monoclinic zirconium oxide (P21/c), vacancy-vacancy pair (V_O–V_Zr), charge -1, spin 1/2, on the O site with 3 Zr at a mean 2.09 Å, about C1 symmetry, nucleus: Zr with 7 O at 2.05 to 2.27 Å, 4.63 Å from the atom with the most spin / DD-PBE0 on HSE06 geometries (remark: this charge is never the stable one; the isotropic part lacks core polarization) / ⁹¹Zr anisotropic hyperfine coupling constant b (A∥ = a + 2b) -0.88 MHz
hafnium zirconate (Pc), substitutional Ga impurity at the Hf site (Ga_Hf), polar orthorhombic phase, Hf and Zr in alternate (001) planes, charge 0, spin 1/2, about C1 symmetry, nucleus: Zr with 7 O at 2.01 to 2.36 Å, 2.36 Å from the atom with the most spin / DD-PBE0 on HSE06 geometries (remark: a lower, rearranged state exists; the isotropic part lacks core polarization) / ⁹¹Zr anisotropic hyperfine coupling constant b (A∥ = a + 2b) 0.27 MHz